DFT results

| Compound | Space group | Method | Result |
|---|---|---|---|
| lanthanum oxide iodide | P4/nmm | PBE+D3(BJ) | arithmetic mean of the Voigt and Reuss shear moduli 23.46 GPa; VRH Young's modulus 56.63 GPa; stiffness matrix element C11 106.5 GPa; stiffness matrix element C12 27.92 GPa; stiffness matrix element C13 17.96 GPa; stiffness matrix element C33 24.56 GPa |
| ZrTiV2Si8 | C222 | PET-OMAD-S (machine-learned potential) | arithmetic mean of the Voigt and Reuss shear moduli 107.7 GPa; VRH Young's modulus 260.0 GPa; maximum phonon frequency at Γ (simulation cell) 451.6 cm⁻¹; mixing enthalpy with respect to F222 TiVSi4 and F222 ZrVSi4 2.406 meV atom⁻¹; ν (Hill average) 0.207; polycrystalline P-wave velocity 7.893 km/s |
| Hg4Zn4SeS3Te4 | Pm | Stillinger-Weber (force field) | arithmetic mean of the Voigt and Reuss shear moduli 19.31 GPa; VRH Young's modulus 52.95 GPa; maximum phonon frequency at Γ (simulation cell) 416.9 cm⁻¹; mixing enthalpy with respect to R3m HgZnSTe and R3m HgZnSeTe 2.064 meV atom⁻¹ |
| TaNbN2 | P321 | PET-OMAD-S (machine-learned potential) | arithmetic mean of the Voigt and Reuss shear moduli 163.6 GPa; VRH Young's modulus 411.5 GPa; stiffness matrix element C11 460.7 GPa; stiffness matrix element C12 209.4 GPa; stiffness matrix element C13 151.6 GPa; stiffness matrix element C33 605.1 GPa |
| HfTa2C3 | P-3m1 | PET-OMat-S (machine-learned potential) | arithmetic mean of the Voigt and Reuss shear moduli 189.4 GPa; VRH Young's modulus 464.1 GPa; stiffness matrix element C11 520.1 GPa; stiffness matrix element C12 145.2 GPa; stiffness matrix element C13 176.5 GPa; stiffness matrix element C33 493.3 GPa |
| Hf3ZrW2N6 | R3 | SevenNet-0 (machine-learned potential) | arithmetic mean of the Voigt and Reuss shear moduli 103.8 GPa; VRH Young's modulus 272.8 GPa; stiffness matrix element C11 355.3 GPa; stiffness matrix element C12 156.5 GPa; stiffness matrix element C13 160.8 GPa; stiffness matrix element C33 584.5 GPa |
| Pd2Pt2Al3Ge | P1 | MACE-MPA-0 (machine-learned potential) | arithmetic mean of the Voigt and Reuss shear moduli 53.85 GPa; VRH Young's modulus 144.2 GPa; maximum phonon frequency at Γ (simulation cell) 286.9 cm⁻¹; mixing enthalpy with respect to R3 Pd4Al3Ge and R3 Pt4Al3Ge -26.21 meV atom⁻¹; ν (Hill average) 0.339; polycrystalline P-wave velocity 4.570 km/s |
| ZrHf2TiN4 | Cm | MACE-MPA-0 (machine-learned potential) | arithmetic mean of the Voigt and Reuss shear moduli 133.9 GPa; VRH Young's modulus 343.5 GPa; maximum phonon frequency at Γ (simulation cell) 530.0 cm⁻¹; mixing enthalpy with respect to C2/m ZrTi3N4 and C2/m ZrHf3N4 3.536 meV atom⁻¹; ν (Hill average) 0.283; polycrystalline P-wave velocity 6.619 km/s |